Crystal; Space group; Method; Result
AuAgF2; C2/m; r2SCAN+rVV10; total magnetic moment per atom 0.00 μB/atom
OsRe4C; Pmm2; r2SCAN, Reuss's bound at 300 K; BR (300 K, r2SCAN) 399.3 GPa
GaSbTe; R-3m; r2SCAN+rVV10; total magnetic moment per atom 0.00 μB/atom
Ni2Mg4GeO8; I4/mmm; HSE06; HSE06-calculated average altermagnetic (AM) splitting of opposite-spin bands 0.064 eV
LaGaAl; P6/mmm; r2SCAN; total magnetic moment per atom 0.00 μB/atom
ZrGdO4; P21/c; r2SCAN; E_form -3.27 eV atom⁻¹
AlFe2NbC2; P63/mmc; PBEsol; cell volume per atom 10.7 Å³/atom
IrCr; P4/mmm; r2SCAN; total magnetic moment per atom 0.00 μB/atom
FeLa2Te4; P21; r2SCAN+rVV10; "mass per unit volume 6.16 g/cm³; E_hull (compound itself excluded from the hull) 152 meV atom⁻¹; cohesive energy Ec 4.60 eV atom⁻¹"
SiB2O5; P212121; r2SCAN; total magnetic moment per atom 0.00 μB/atom
Pb3Se4; I212121; r2SCAN+rVV10; E_form -0.41 eV atom⁻¹
AlFe8(3-1-21) surface; R-3; r2SCAN; vacuum work function 3.99 eV